DFT results

[PBEsol] TaIr3Al2 [P4/mmm, no. 123], neutral iridium-site vacancy (V_Ir) (13-fold site), 24 atoms per supercell, pure elements as reference: formation energy E_f = 2.90 eV
[GAM] NbCo (001) [Pnma, no. 62], thickness t = 7.5 Å: electronic density of states near the Fermi level (within about 0.2 eV) = 1.099 states/eV per atom
[r²SCAN+SOC] TiAl2 [I4_1/amd, no. 141], titanium-site vanadium, 1 out of 8: electronic density of states near the Fermi level (within about 0.4 eV) = 0.458 states/eV per atom
[vdW-DF-C09] Mn3AuN [Pm-3m, no. 221], nitrogen-site arsenic (As_N), 1 out of 8 (remark: not the ground state; doubtful: it includes the strain energy of another functional's geometry): energy of substitution = 6.16 eV
[MACE-MPA-0 (machine-learned potential)] La2Ni3PdAu3 [Cm]: highest Γ-point phonon frequency of the simulation cell = 176.4 1/cm
[LDA] Mg2Pb4S5Se [Pmm2, no. 25], neutral antisite lead on the magnesium sublattice (Pb_Mg) (next to 4 S and 2 Se), 24 atoms per supercell, pure elements as reference (remark: doubtful: it includes the strain energy of another functional's geometry): formation energy E_f = 1.48 eV
[HISS] Rb2LiCrI6 (10-10) [P-3m1, no. 164], thickness t = 13.6 Å: magnetic moment = 0.30 μ_B/atom
[PBEsol] TiMo3 [Cmmm, no. 65], neutral antisite titanium on the molybdenum sublattice (Ti_Mo) (next to 6 Mo and 2 Ti), supercell of 36 atoms, under molybdenum-rich conditions: formation energy E_f = 0.11 eV